Computed values

Q: What does DFT (r2SCAN) give for Al3Ga3N4Sb2 (P3m1, #156)?
A: The formation energy is -0.69 eV per atom.